We ran PET-OMat-S (machine-learned potential) on Hf2Zr2C3N (#166) (+1.6% (10-10) biaxial strain, out-of-plane dimension fixed) and found that its E_strain is 10.92 meV/atom and its mean in-plane normal stress in the tension-positive convention is 8.361 GPa.
We ran Tersoff (force field) on Si2C3 (#119) (uniaxial strain ε = +1.2% along [001]) and found that its E_strain is 1.879 meV/atom and its σ (uniaxial, tension positive) is 5.282 GPa.
When Al2RuFeO6 (R3) (+2.25% biaxial strain in the (0001) plane, other dimensions held) is calculated with PET-OMat-S (machine-learned potential), the E_strain is 14.00 meV/atom and the mean in-plane normal stress in the tension-positive convention is 9.729 GPa.
When Ni6CuAl (P4/mmm) (+1.8% shear strain between [001] and [110]) is calculated with MACE-MPA-0 (machine-learned potential), the E_strain is 1.402 meV/atom and the shear stress is 2.224 GPa.
We ran SevenNet-0 (machine-learned potential) on PbB2GeO6 (#148) (+1.5% isotropic strain within the (0001) plane) and found that its E_strain is 3.549 meV/atom and its mean in-plane normal stress in the tension-positive convention is 3.378 GPa.
We ran SevenNet-0 (machine-learned potential) on RuCo2Cu (Cm) (+1.5% biaxial strain in the (100) plane) and found that its E_strain is 4.601 meV/atom and its mean in-plane normal stress in the tension-positive convention is 4.004 GPa.
When Fe3Ni4 (C2/m) (-3% biaxial strain in the (100) plane) is calculated with PET-OMat-S (machine-learned potential), the E_strain is 11.20 meV/atom and the mean in-plane normal stress in the tension-positive convention is -2.895 GPa.
When CaPt2Al9 (#191) (-1% isotropic strain within the (0001) plane) is calculated with DFT (PBE), the E_strain is 2.550 meV/atom and the mean in-plane normal stress in the tension-positive convention is -2.160 GPa.